Simulation summary

crystal & system & theory & remark & E_ads − E_ads(clean surface), positive if weaker [eV] \\
\hline
O(ads) on Rh(211) precovered with C5H5 at 1.7 groups/nm² & simulation cell of 1.78 nm² in the surface plane & rev-vdW-DF2 & this method missed its lab check on clean surfaces; the search may have missed a lower arrangement of the layer; the clean surface's cell may differ in width & -0.08 \\
atomic O adsorbed on Ru(0001) precovered with 1.9 (EtCp) per nm² & 1.59 nm² cell & r²SCAN+rVV10//rev-vdW-DF2 & the same calculation in rev-vdW-DF2 missed its lab check on clean surfaces; the clean surface's cell may differ in width & 0.12 \\
hydrogen adatom on hydrogen-precovered molybdenum (110) (9.1 × 10¹⁴ preadsorbed atoms/cm²) & simulation cell of 1.75 nm² in the surface plane & r²SCAN+rVV10//rev-vdW-DF2 & the same calculation in rev-vdW-DF2 missed its lab check on clean surfaces; the clean surface's cell may differ in width & -0.06 \\
HCl on the Ni/Si-terminated (111) surface of NiSi at an initial O coverage of 10.4 atoms nm⁻² & simulation cell of 1.16 nm² in the surface plane & RPBE//rev-vdW-DF2 & the same calculation in rev-vdW-DF2 missed its lab check on clean surfaces; the surface itself rearranges; the layer rearranges into a lower form than its reference; the layer has a lower arrangement that the search missed; the search may have missed a lower arrangement of the layer; may include a further rebuilding of the surface; it binds differently on the clean surface & 0.21 \\
Ru(dmbd)(CO)3 adsorbed on Al-terminated RuAl(100) precovered with 4.3 C2H5 per nm² & 1.61 nm² cell, dmbd: 2,3-dimethylbutadiene & optB88-vdW//rev-vdW-DF2 & the same calculation in rev-vdW-DF2 missed its lab check on clean surfaces; it binds differently on the clean surface & 0.63 \\
Ni(cyclo[CCHCHCHCH]) adsorbed on Al/Ni-terminated NiAl(110) precovered with 3.2 I per nm² & simulation cell of 0.94 nm² in the surface plane & rev-vdW-DF2 & this method missed its lab check on clean surfaces; it binds differently on the clean surface & -0.26 \\
SiH3Cl adsorbed on Si-terminated NiSi2(111) precovered with 3.3 (EtCp) per nm² & 1.54 nm² cell & RPBE//rev-vdW-DF2 & the same calculation in rev-vdW-DF2 missed its lab check on clean surfaces; the layer has a lower arrangement that the search missed; the search may have missed a lower arrangement of the layer; the clean surface's cell may differ in width & 0.01 \\
H2 adsorbed on Si-terminated CoSi2(111) precovered with 2.0 Co(Cp) per nm² & 1.49 nm² cell & r²SCAN+rVV10//rev-vdW-DF2 & the same calculation in rev-vdW-DF2 missed its lab check on clean surfaces; the clean surface's cell may differ in width & -0.04 \\
OH on Co/Si-terminated CoSi(100) in the presence of preadsorbed silicon (15.4 × 10¹⁴ atoms/cm²) & simulation cell of 1.17 nm² in the surface plane & r²SCAN+rVV10//rev-vdW-DF2 & the same calculation in rev-vdW-DF2 missed its lab check on clean surfaces; the surface itself rearranges; the energy of spin polarization is rev-vdW-DF2's; the slab's lower magnetic state isn't used & -0.29 \\
adsorbed SiHCl₂ on tetragonal MoSi₂(112) (Si termination, Si precoverage 16.9 nm⁻²) & simulation cell of 1.24 nm² in the surface plane & r²SCAN+rVV10//rev-vdW-DF2 & the same calculation in rev-vdW-DF2 missed its lab check on clean surfaces; the surface itself rearranges; the layer rearranges into a lower form than its reference; an adsorbed state may be short-lived; the layer has a lower arrangement that the search missed & -0.04 \\
HI on fluorine-covered, Al-terminated θ-CuAl₂(001) (F coverage 10.9 nm⁻²) & simulation cell of 1.46 nm² in the surface plane & rev-vdW-DF2 & this method missed its lab check on clean surfaces; the surface itself rearranges; the layer rearranges into a lower form than its reference; an adsorbed state may be short-lived; the search may have missed a lower arrangement of the layer; may include a further rebuilding of the surface & 0.31 \\
Ti(cyclo[CCHCHCHCH]) adsorbed on Si-terminated C54-TiSi2(111) precovered with 2.2 Ti(Cp) per nm² & simulation cell of 1.82 nm² in the surface plane & optB88-vdW//rev-vdW-DF2 & the same calculation in rev-vdW-DF2 missed its lab check on clean surfaces; the clean surface's cell may differ in width & 0.74 \\